At the PBEsol ΔSCF on r2SCAN+rVV10 geometries level, a C atom (in C7H12HfNO; bonded to H, 2 C and Hf; one of 5 alike) of the adsorbed product of the step O-Hf(C5H5)(NMe2)2* + H2O → O-Hf(C5H5)(NMe2)(OH)* + HNMe2 (earlier: HfCp(NMe2)3 binds at O-H and loses NMe2 as HNMe2) on amorphous HfO2 with a surface OH density of 6.7 nm⁻² (coverage 0.84 per nm²) (remark: its lab check passed, but had no case like this; one small patch, and a learned potential made the glass; the product may have lower forms) shows a BE(C 1s) relative to E_vac of the surface prior to adsorption (single-line experimental calibration) of 289.30 eV.
According to HSE, a defect pair of a Ga substitutional on Al and a vacant Al site in alpha-Al2O3 (charge -2, spin 1/2, about C1 symmetry, nucleus: Al with 6 O at 1.90 to 1.94 Å, part of the defect, 3.79 Å from the atom with the most spin) (remark: the isotropic part lacks core polarization) has a ²⁷Al principal hyperfine constant Aii (smallest in magnitude) of 0.36 MHz, a principal ²⁷Al hyperfine coupling of second-largest magnitude of -0.65 MHz and a principal ²⁷Al hyperfine coupling of largest magnitude of -0.66 MHz.
According to r2SCAN+rVV10//rev-vdW-DF2, (CH3)3CNH2 adsorbed on Ru(0001) precovered with 2,4-dimethylpentadienyl at 1.3 per nm² (1.59 nm² cell, dmpd: 2,4-dimethylpentadienyl) (remark: the same calculation in rev-vdW-DF2 missed its lab check on clean surfaces) has an adsorption energy, with more negative values meaning stronger binding of -1.39 eV.
At the r²SCAN level, CoAl (Pm-3m, No. 221) (in shear on (001) along [100], other stresses relaxed) (remark: run without spin, though a magnetic state lies lower at the highest stress) shows a shear-induced dilatation at 21% shear strain of 3.5 %, a shear-induced dilatation at 24.5% shear strain of 4.8 %, a shear-induced dilatation at 28% shear strain of 6.2 %, a shear-induced dilatation at 31.5% shear strain of 7.7 % and a shear-induced dilatation at 35% shear strain of 9.3 %.
At the r2SCAN+rVV10 level, GaN(10-10), with one OH on each top Ga and one H on each top N, after adsorbing 6.1 HF per nm² (0.99 nm² cell) (remark: a rebuilt layer, which a real surface needn't reach; from a provisional projection) shows an average ICOHP of the H-O bonds for added H coordinated to 1 O of -9.25 eV and an ICOBI bond index of the H–O bonds, averaged over added H with O coordination number 1 of 0.79.
According to PBE0-D3(BJ) on r2SCAN+rVV10 geometries, the reaction Ge-S + H2 → Ge-H + H-S of one molecule with one Ge-S bond in amorphous-phase GeS2 (at one 2.26 Å bond picked as typical, with the attacked Ge bonded to 4 S, and the leaving S to 2 Ge at an angle of 82° to the bond) (remark: the same calculation in r2SCAN+rVV10 missed its lab check on reaction energies; a learned potential made the glass) has an energy of reaction from the separated gas molecule and glass, negative when energetically favored of 0.23 eV.
According to RPBE//rev-vdW-DF2, NH2 adsorbed on Ir(211) precovered with 1.6 (EtCp) per nm² (1.82 nm² cell) (remark: the same calculation in rev-vdW-DF2 missed its lab check on clean surfaces; the clean surface's cell may differ in width) has a shift in adsorption energy vs. the clean surface (positive if weaker) of 0.22 eV.
At the r²SCAN level, an O atom (bonded to 2 In and 1 Zn; to 3 In and 1 Zn without the defect; 3.52 Å from the defect) at interstitial H (charge +1; as a hydroxyl; nearest metals Zn at 2.4 Å, In at 2.6 Å, In at 2.7 Å, In at 3.0 Å and In at 3.1 Å) in amorphous In-Zn-O with In:Zn = 5:1 (remark: such values missed their lab check; a learned potential made the glass) shows a C_Q (e²qQ/h) of ¹⁷O of 3.85 MHz and an asymmetry parameter η of the electric field gradient tensor of 0.85.
At the rev-vdW-DF2 level, the band of the Ga-O stretch of O bonded to Ga and Si (mixed with the antisymmetric Si-O stretch of O bonded to Ga and Si; the higher in wavenumber of 2 such; one mode per cell) at the reacting site after the step O-H* + O-SiMe2(NMe2)* → (O)2SiMe2* + HNMe2 (earlier: SiMe2(NMe2)2 binds at O-H and loses NMe2 as HNMe2) on amorphous InGaZnO4 surface with 6.9 OH groups per nm² (1.2 nm² cell) (remark: not checked against measurements; one small patch, and a learned potential made the glass; the product may have lower forms) shows an IR intensity per cell with the field normal to the surface of 2.6 km/mol.
At the RPBE//r2SCAN+rVV10 level, the reaction Cl* + H* → HCl(g) (recombinative desorption) at facing atoms of two dimer rows (Ge-Cl and Ge-H) on otherwise uncovered germanium (001) surface with 2×1 periodicity (2.56 nm² cell) (remark: r2SCAN+rVV10 missed its lab check on barriers) shows an activation energy of 1.18 eV, a backward barrier from the adsorbed products of 0.21 eV and an overall activation energy, largest rise from any state to a later one, with desorption included of 1.18 eV.
According to r2SCAN+rVV10//rev-vdW-DF2, Si2H6* → SiH3SiH2* + H* on Br-precovered, Si-terminated tetragonal MoSi2(112) (6.5 Br/nm²) (1.24 nm² cell) (remark: the same calculation in rev-vdW-DF2 missed its lab check on clean surfaces' barriers; the surface itself rearranges; the layer rearranges into a higher form than its reference, and a lower one may exist; the layer has a lower arrangement that the search missed) has a transition-state energy relative to the separately adsorbed products of 0.99 eV.
At the r2SCAN+rVV10 level, a short-circuited capacitor of tetragonal P4mm KNbO3(001) with Co-terminated CoAl(001) electrodes (16 cation planes thick, ending in NbO2 below and KO above, CsCl-type CoAl strained to fit the film, abrupt single-domain model, polarized toward the top interface, reached by spontaneous reversal from the opposite polarity, planes counted from the interface that the polarization points away from) (remark: not checked against measurements) shows an out-of-plane polar displacement of cations relative to anions in cation layer 7 of 0.13 Å, an out-of-plane polar displacement of cations relative to anions in cation layer 8 of 0.08 Å, an out-of-plane polar displacement of cations relative to anions in cation layer 9 of 0.13 Å, an out-of-plane polar displacement of cations relative to anions in cation layer 10 of 0.08 Å, an out-of-plane polar displacement of cations relative to anions in cation layer 11 of 0.13 Å and an out-of-plane polar displacement of cations relative to anions in cation layer 12 of 0.08 Å.
At the HISS level, a defect pair of a Pt substitutional and an O interstitial defect in Si (net spin 0 μB at charge 0 and 1 μB at charge -1) (remark: such barriers missed their lab check, and real ones can be far lower) shows a classical electron capture barrier at charge 0 from the configuration coordinate diagram of 0.10 eV, a Marcus activation energy for electron capture by the defect in charge state 0 of 0.08 eV and a Marcus barrier for hole capture in charge state -1 of 1.66 eV.
At the harmonic transition-state theory on optB88-vdW//rev-vdW-DF2 level, the reaction AlH3(N(CH3)3)* → AlH2(N(CH3)3)* + H* on Al/Ni-terminated NiAl(110) precovered with 2.4 dmap per nm² (1.64 nm² cell, dmap: 1-dimethylamino-2-propoxide) (remark: the same calculation in rev-vdW-DF2 missed its lab check on clean surfaces' barriers; the layer has a lower arrangement that the search missed; may be too fast, as any rise to the separated fragments isn't counted) shows a decadic logarithm of the forward rate coefficient in s⁻¹ at 200 °C of 12.3, a decadic logarithm of the forward rate coefficient in s⁻¹ at 300 °C of 12.5 and a decadic logarithm of the forward rate coefficient in s⁻¹ at 400 °C of 12.7.
At the r2SCAN molecular dynamics level, the recoil ejection of TiO2 from the surface of TiN(100) with each replaced N exchanged for 2 O, 1.4 per nm², starting from the bare surface (kick along the outward normal to the group TiO2 as a whole with ligands that it shared with its neighbours, which has 4 Ti-N and 4 O-Ti bonds to the surface and whose Ti lies 1.65 Å below the highest atom, 0.71 nm² cell at 0 K, one trajectory after a recoil of 13.15 eV) shows a maximum restoring force on TiO2 of 5.32 eV/Å, a Δz of TiO2 at F_max of 0.960 Å, a TiO2 desorption angle, measured from the normal as it comes clear of 29 deg, an in-plane translational energy of TiO2 on leaving the surface of 0.37 eV, a rotation-vibration kinetic energy of the TiO2 fragment as it breaks free of the surface of 1.64 eV and a slab KE as the TiO2 fragment clears the surface of 0.56 eV.
At the r2SCAN ΔSCF on r2SCAN+rVV10 geometries level, an F atom (in F3S; bonded to S, and to Zr of the surface; F-S 1.86 Å, F-surface Zr 2.29 Å) of reacted SF4 (split into F3S (on O and Zr) and F (on Zr)) on bare monoclinic ZrO2(-111) (coverage 0.75 per nm²) (remark: its lab check passed, but had no case like this; other products may be lower) shows a BE(F 1s) relative to E_vac of the surface prior to adsorption (single-line experimental calibration) of 690.48 eV.
At the ωB97M-V//ωB97X-D3(BJ) level, the gas-phase dissociative ionization e⁻ + Hf(OMe)4(OMe2) → Hf(OMe)4 + Me2O⁺ + 2 e⁻ (remark: not checked against measurements) shows a thermochemical threshold at 0 K of 10.24 eV.
According to HISS, interstitial F near the interface of amorphous HfO2 on amorphous In3GaZn2O8 (0.6 Å into the amorphous HfO2 from interface 2, bonded to 1 Hf at charge +1, bonded to 2 Hf at charge -1, Fermi level at the VBM of amorphous In3GaZn2O8, against F2 molecules) (remark: one site in one model; not converged with the cell's size; not checked against measurements) has an E_form(q = +1) of -3.06 eV.
According to a mean-field microkinetic model on r2SCAN+rVV10//rev-vdW-DF2 (worse than guessing on published processes), thermal ALD of RuAl on Al/Ru-terminated RuAl(110) from [RuCl2(CO)3]2, then AlH3(N(CH3)3) (doses: 10 Pa for 2 s then 100 Pa for 10 s, with 5 s purges) (remark: this model missed its lab check; growth from the precursor alone may be false; the model has no sink for the precursor's carbon, so any that stays limits growth; some by-products' volatility is assumed; the slab's lower magnetic state isn't used; the cycles deposit an excess of the co-reactant's metal, off the film's composition, with solid C favoured; the co-reactant alone keeps depositing its own metal; the outcome rests on a by-product's vapour pressure, which is very unsure; the cycles swing, perhaps falsely, and their mean is taken) has a net Al deposition per ALD cycle at 300 °C of 420 atoms/nm² and a net Ru deposition per ALD cycle at 300 °C of 1.2 atoms/nm².
According to LAK on r2SCAN geometries, an O atom (bonded to 2 Ga and 1 Zn; 3.09 Å from the defect) at an O vacancy (charge 0; the missing O was bonded to 3 Ga; nearest metals Ga at 2.2 Å, Ga at 2.3 Å, Ga at 2.3 Å, Zn at 2.8 Å and Ga at 3.1 Å) in amorphous indium gallium zinc oxide with an atomic ratio of In:Ga:Zn = 1:4:1 (remark: such values missed their lab check; a learned potential made the glass; includes a lasting rearrangement of the glass) has a C_Q (e²qQ/h) of ¹⁷O of -4.81 MHz.
At the r2SCAN ΔSCF on r2SCAN+rVV10 geometries level, a surface Zn atom (bonded to 3 O, and to S of the adsorbate; 0.2 Å above the adsorbate-free surface's top heavy atom) beside reacted EtSH (split into C2H5S (on Zn) and H (on O)) on bare wurtzite ZnO(10-10) (coverage 0.75 per nm²) (remark: its lab check passed, but had no case like this; its calibration, in a metal, may not carry over; other products may be lower) shows a BE(Zn 2p3/2) relative to E_vac of the surface prior to adsorption (single-line experimental calibration) of 1026.00 eV.
According to r2SCAN + one-dimensional multiphonon theory with HSE06 coupling, a defect pair of a Ge substitutional on Si and a H interstitial defect in alpha-quartz SiO2 (P3_221, No. 154) (net spin 1 μB at charge 0 and 0 μB at charge -1) (remark: it has rearranged away from the named sites; one charge is never the lowest (negative U); from an extrapolated curve; other routes probably dominate; such values missed their lab check badly, and real capture can be far faster) has a σp (direct multiphonon, 300 K, q = -1) of 5.7e-21 cm².
At the r²SCAN level, interstitial copper near the interface between amorphous Al2O3 and the underlying amorphous InGaZnO4 (1.2 Å into the amorphous InGaZnO4 from interface 1, bonded to 4 O at charge +3, bonded to 3 O at charge +1) (remark: one site in one model; one charge is only metastable; the glass itself may hold the carrier; not converged with the cell's size) shows a thermodynamic charge-state transition energy (+3/+2) measured from the valence band top of amorphous InGaZnO4 of -0.26 eV.
At the r²SCAN level, one P atom captured by the C monovacancy in TiC (Fm-3m, No. 225) (P next to 6 Ti, including the vacancy's formation, P taken from PH3 with release of H2, removed C referred to the pure element) (remark: not checked against measurements) shows a solution energy without ZPE correction of 1.08 eV and an E_sol (with ZPE) of 0.92 eV.